Computed values

Calculations on a surface Zn atom (bonded to 3 O, and to Cl of the adsorbate; 1.6 Å below the adsorbate-free surface's top heavy atom) beside intact adsorbed AlMe2Cl on bare a-InGaZnO4 (coverage 0.86 per nm²) with r²SCAN+rVV10 (remark: one small patch, and a learned potential made the glass; at best metastable, as a reacted form is lower) yield a shortest bond length Zn-O of 1.89 Å, a longest bond length Zn-O of 2.05 Å and a bond length Zn-Cl (to the adsorbate) of 2.30 Å.

Calculations on a C atom (bonded to 3 H and C; 1.8 Å above the adsorbate-free surface's top heavy atom) of intact adsorbed GaEt3 on bare m-HfO2(-111) surface (coverage 0.76 per nm²) with r²SCAN on r²SCAN+rVV10 geometries yield a Bader charge of C (ground state) of 0.06 e, a Bader charge of C (with the core hole, counting its charge) of -1.10 e and an adsorbate's gain of Bader electrons with the core hole (which overstates the charge transfer) of 0.11.

With HSE06-D3(BJ)//r²SCAN+rVV10, we obtain for the reaction [C4H10O3Si]H* + Ru(EtCp)2 → [C4H10O3Si]Ru(EtCp)* + EtCpH (Ru(EtCp)2 = bis(ethylcyclopentadienyl)ruthenium) at a full inhibitor layer of butyltrihydroxysilane (bound by Si(nBu)(OH)3 → SiC4H11O3* + H*; 2.8 per nm²), less one molecule per cell, on methylated amorphous SiO2 (a model of SiOCH), with 2.8 Si-CH3 and 1.4 OH per nm² (1.45 nm² cell) (remark: not checked against measurements; one patch of a glass that a learned potential made; the separated products may be too high; the slab may have a lower form) a reaction energy (from the separated reactants to the separated products) of 1.77 eV.

With harmonic transition-state theory on rev-vdW-DF2, we obtain for the dissociation of adsorbed CH2CCH2 into adsorbed CH2CCH and H on Ru(0001) (remark: this method missed its lab check on barriers) a log10 of the forward rate constant in s⁻¹ (200 °C) of 9.6, a log10 of the forward rate constant in s⁻¹ (300 °C) of 10.2, a log10 of the forward rate constant in s⁻¹ (400 °C) of 10.7, a log10 of the backward rate constant in s⁻¹ (300 °C, per site at unit coverages) of 4.9 and a log10 of the reaction probability per collision from the gas (300 °C) of 0.0.